## pyrochlore Cd₂Sb₂O₇
r2SCAN, of the electrons alone, at long wavelengths results
optical birefringence: 0.000
refraction index: 2.056

## Ruddlesden-Popper Ba₂ZrO₄ (I4/mmm, tetragonal)
r2SCAN, of the electrons alone, at long wavelengths results
optical birefringence: 0.032
refraction index: 2.038

## Cd₂Zn₂Te₃Se (C2, monoclinic)
HSEsol, of the electrons alone, at long wavelengths results
optical birefringence: 0.022
refraction index: 2.670

## sulvanite-type Cu₃TaSe₄ (P4̄3m, cubic)
r2SCAN, of the electrons alone, at long wavelengths results
optical birefringence: 0.000
refraction index: 2.607

## Na3InO3 (P-1)
r2SCAN, of the electrons alone, at long wavelengths results
optical birefringence: 0.113
refraction index: 1.753

## Li2Ti4O9 (C2/m)
HSE06, of the electrons alone, at long wavelengths results
optical birefringence: 0.275
refraction index: 1.938

## TaNbO₂N₂ (C2/m, monoclinic)
r2SCAN, of the electrons alone, at long wavelengths results
optical birefringence: 0.263
refraction index: 2.694

## Ba₃NiO₄ (R3c, rhombohedral)
HSE06, on the structure from r2SCAN, of the electrons alone, at long wavelengths results
optical birefringence: 0.069
refraction index: 1.979

## PbLa₂Br₂ (P3̄m1, trigonal)
HSEsol, of the electrons alone, at long wavelengths results
optical birefringence: 1.545
refraction index: 3.331

## Cu2SiS3 (Cmc21)
B3LYP, of the electrons alone, at long wavelengths results
optical birefringence: 0.089
refraction index: 2.511

## Na₂Zr(OH)₆ (R3̄, rhombohedral)
r2SCAN, of the electrons alone, at long wavelengths results
optical birefringence: 0.023
refraction index: 1.628

## Y₂HgO₄ (Fd3̄m, cubic)
r2SCANh, of the electrons alone, at long wavelengths results
optical birefringence: 0.000
refraction index: 2.063

## SrMoO4 (C2/m)
HSE06, of the electrons alone, at long wavelengths results
optical birefringence: 0.016
refraction index: 1.631
measured: SrMoO4 (I41/a): refractive index 1.91 (at 589 nm)

## Ba3Lu4O9 (R3)
r2SCAN, of the electrons alone, at long wavelengths results
optical birefringence: 0.035
refraction index: 2.007

## pyrochlore Lu₂Pt₂O₇
r2SCANh, of the electrons alone, at long wavelengths results
optical birefringence: 0.000
refraction index: 2.432

## CaHf(BO₃)₂ (R3̄, rhombohedral)
PBE0, of the electrons alone, at long wavelengths results
optical birefringence: 0.117
refraction index: 1.748